Calculated properties

With r2SCAN meta-GGA, we obtain for an O atom (bonded to 1 In and 2 Ga; 2.26 Å from the defect) at interstitial H (charge -1; as a hydroxyl; nearest metals Ga at 2.4 Å, In at 2.8 Å, Ga at 2.9 Å, Ga at 3.1 Å and Ga at 3.4 Å) in amorphous oxide of In and Ga in the atomic ratio 1:2 (remark: not checked against measurements; a learned potential made the glass; metals trap two of the electrons, and in HSE06 such forms are almost never as stable as charge +1; without the cell's charged background, about 0.2 eV higher per unit of positive charge; with the core hole its sign may differ) an initial-state oxygen 1s core-electron binding energy minus its mean value in the film without defects of -0.39 eV and an initial-state oxygen 1s core-electron binding energy minus that of the same atom without the defect of -0.10 eV. Calculations on an O atom (bonded to 4 In; 2.23 Å from the defect) at interstitial H (charge -1; as a hydroxyl; nearest metals Ga at 2.3 Å, In at 2.6 Å, In at 2.8 Å, In at 2.8 Å and Ga at 3.0 Å) in amorphous indium gallium zinc oxide with an atomic ratio of In:Ga:Zn = 3:1:2 with r2SCAN meta-GGA (remark: not checked against measurements; a learned potential made the glass; it may ionize in a larger cell; metals trap two of the electrons, and in HSE06 such forms are almost never as stable as charge +1; without the cell's charged background, about 0.2 eV higher per unit of positive charge; with the core hole its sign may differ) yield an initial-state oxygen 1s core-electron binding energy minus its mean value in the film without defects of -0.11 eV and an initial-state oxygen 1s core-electron binding energy minus that of the same atom without the defect of 0.05 eV. Calculations on an O atom (neighbours Zn at 1.96 Å (which has 4 O), Zn at 1.97 Å (4 O), Zn at 2.02 Å (4 O), Zn at 2.07 Å (4 O)) in amorphous oxide of Ga and Zn in the atomic ratio 1:5 (defect-free, quenched sample 4) with r2SCAN meta-GGA (remark: not checked against measurements; a learned potential made the glass) yield an initial-state oxygen 1s core-electron binding energy minus its mean value in the film without defects of 0.01 eV. Calculations on Ga_i in amorphous LaAlO₃ (Fermi level at mid-gap) with r2SCAN meta-GGA (remark: not checked against measurements; a learned potential made the glass) yield a most stable charge state of 3 e. Calculations on Ga on Al's site in AuAl2 (Fm-3m) with r2SCAN meta-GGA yield a Bader charge on Ga of 0.46 e, a local magnetic moment on Ga of 0 μ_B, an Ω_rel of 0.5 Å^3, a shortest gallium-gold distance of 2.63 angstrom and a shortest gallium-aluminum distance of 3.01 angstrom. Calculations on the reaction Al(C2H5)2(dmap)* → Al(C2H5)(dmap)* + C2H5* on Al/Cu-terminated θ-CuAl2(101) (dmap: 1-dimethylamino-2-propoxide) with r²SCAN+rVV10//rev-vdW-DF2 (remark: this method puts whole depositions too far uphill) yield a reaction energy relative to isolated adsorbed species, without coadsorbate interactions of -0.70 eV. Calculations on the (B_Ga–v_N) defect complex in hexagonal gallium nitride (net spin 1 μB at charge +2 and 0 μB at charge +1, in a metastable form at charge +1) with DD-r²SCAN (remark: one charge is never the lowest (negative U)) yield a mass-weighted structural difference ΔQ = (Σ mi ΔR_i²)^½ between charge states +2 and +1 of 3.81 amu^½ Å and a largest atomic displacement between the +2 and +1 charge states of 0.28 angstrom. Calculations on Ru diffusion along the coincident-site Rh(111)/Si₃N₄(0001) heterointerface (β-Si₃N₄) (matched at 25:3 surface cells, rotated by 30°, Si3N4 strained by 2% and 2%) with GGA-PBEsol (remark: the same calculation in r2SCAN missed its lab check; an idealized interface) yield a vacancy-mediated migration barrier of substitutional Ru on Rh sites along [-101], as an Ru–vacancy pair of 2.60 eV, a vacancy-mediated migration barrier of substitutional Ru on Rh sites along [1-21], as an Ru–vacancy pair of 2.60 eV, a ruthenium interstitial or interstitialcy migration barrier in the [-101] direction of 2.84 eV and a ruthenium interstitial or interstitialcy migration barrier in the [1-21] direction of 2.84 eV.